Calculated properties

Compound & Case & Method & ¹⁴N isotropic hyperfine coupling constant [MHz] & Dipolar hyperfine coupling T of ¹⁴N (A∥ = A_iso + 2T) [MHz] & Quadrupolar coupling constant CQ for nitrogen-14 [MHz] & η_EFG & Spin density integrated over the atom's Voronoi cell [electrons] & Atomic s spin population ρs (PAW sphere) [electrons] \\
\hline
w-AlN & complex formed by substitutional Hf on the Al site and substitutional Li on the Al site, charge +1, spin 1, about Cs symmetry, nucleus: N with 4 Al at 1.87 to 1.90 Å, 2.91 Å from the atom with the most spin, mean of 2 alike & HSE06 & 1.63 & 1.36 & 0.17 & 0.37 & 0.046 & 0.002 \\